Calculated properties

Formula, System, Functional, Remark, Result
"Ru(0001), with a quarter layer of O in hcp hollows (2×2)", "C atom (bonded to 2 H and 2 C; one of 2 alike) of intact adsorbed 3-hexyne, coverage 0.99 per nm²", PBEsol ΔSCF on r2SCAN+rVV10 geometries, "its lab check passed, but had no case like this", Fermi-referenced C 1s XPS binding energy calibrated to a single measured peak 284.67 eV
reaction cyclo[CH2CH2CH2CH2CH2]* → cyclo[CH2CH2CH2CH2CH]* + H* on Si-terminated CoSi2(111), -, rev-vdW-DF2, not checked against measurements, "surface reaction energy ΔE, each adsorbate in its own cell -0.16 eV"